DFT results

We ran transition-state theory on rev-vdW-DF2//r2SCAN+rVV10 on the reaction Hf(OiPr)4 → C12H27HfO4* + H* (by C-H scission; Hf(OiPr)4 = tetraisopropoxohafnium) at a full inhibitor layer of acetylacetone (enol) (bound by Hacac → C5H7O2* + ½ H2; 2.7 per nm²) on bare Cu(111) (1.48 nm² cell, gas at 10 Pa) (remark: not checked against measurements; a product has no bond to the surface, and might desorb; an unconfirmed saddle; assumes that the H is carried off; the inhibitors move aside, over an unknown barrier; with estimated vibrations) and found that its log10 of the net rate per site in s⁻¹ at 150 °C, ignoring competing reactions is -5.0, its log10 of the net rate per site in s⁻¹ at 250 °C, ignoring competing reactions is -4.8 and its log10 of the net rate per site in s⁻¹ at 350 °C, ignoring competing reactions is -4.5.
We ran r2SCAN+rVV10 on the reaction HfCl4 → HfCl3* + Cl* at a full inhibitor layer of aniline (bound by aniline → C6H6N* + ½ H2; 4.0 per nm²) on Ru(0001), with a quarter layer of O in hcp hollows (2×2) (1.76 nm² cell) (remark: an inhibitor lifts off the surface, over an unknown barrier; includes a rearrangement of the surface; the inhibitors move aside, over an unknown barrier) and found that its reacting Hf···Cl separation at the transition state is 2.65 Å, its reacting Hf···O separation at the transition state is 2.04 Å and its reacting Cl···Ru separation at the transition state is 2.74 Å.
When tris(methylcyclopentadienyl)yttrium adsorbed on a full inhibitor layer of (dimethylamino)trimethylsilane (bound by SiMe3(NMe2) + H* → SiC3H9* + C2H7N; 2.5 per nm²) on a-HfO2 with a surface OH coverage of 6.7 per nm² (surface cell area 1.19 nm², p = 10 Pa) is calculated with transition-state theory on rev-vdW-DF2//r2SCAN+rVV10 (remark: not checked against measurements; one patch of a glass that a learned potential made; with estimated vibrations), the log10 θ_mol,eq (fractional, non-reactive) at 250 °C is -7.9.
When the reaction Mo(CO)2(NO)* + H2 → MoH(CO)2(NO)* + H* (with that H on an atom that held the fragment) on amorphous SiO2 with 4.1 OH per nm², carrying the product of O-H* + Mo(MeCp)(CO)2(NO) → O-Mo(CO)2(NO)* + MeCpH (1.45 nm² cell) is calculated with r2SCAN+rVV10 (remark: one patch of a glass that a learned potential made; the slab has a lower form), the Bader atomic charge of the O atom taking part in the reaction, at the transition state is -1.48 e and the Bader atomic charge of the Mo atom taking part in the reaction, at the transition state is 1.65 e.
We ran transition-state theory on rev-vdW-DF2//r2SCAN+rVV10 on hydridodimethylaluminium adsorbed on a full inhibitor layer of aniline (bound by aniline → C6H6N* + ½ H2; 4.5 per nm²) on TiN(100) (clean surface) (surface cell area 1.78 nm², p = 10 Pa) (remark: not checked against measurements; with estimated vibrations) and found that its log10 θ_mol,eq (fractional, non-reactive) at 250 °C is -10.8.
We ran transition-state theory on optB88-vdW//r2SCAN+rVV10 on (cyclopentadienyl)tris(dimethylamido)hafnium adsorbed on a full inhibitor layer of butyltrihydroxysilane (bound by Si(nBu)(OH)3 → SiC4H11O3* + ½ H2; 5.4 per nm²) on clean W(110) (surface cell area 1.48 nm², p = 10 Pa) (remark: not checked against measurements; with estimated vibrations) and found that its log10 θ_mol,eq (fractional, non-reactive) at 250 °C is -8.7.
When the reaction O-H* + MoCl5 → O-MoCl4* + HCl at a full inhibitor layer of ethanol (bound by EtOH + OH* → C2H5O* + H2O; 4.5 per nm²), less one molecule per cell, on hydroxylated m-ZrO2(-111) surface (4.5 bridging OH/nm²) (cell footprint 1.33 nm²) is calculated with HSE06-D3(BJ)//r2SCAN+rVV10 (remark: not checked against measurements), the apparent barrier (transition state vs. separated reactants) is -2.05 eV, the activation energy from the adsorbed state is 0.02 eV, the shift of the transition-state energy by the inhibitor, inhibited less uninhibited surface, each at its best site is 0.40 eV, the reaction energy from the separated reactants to the adsorbed products is -2.82 eV and the E(separated products) − E(separated reactants) is -2.39 eV.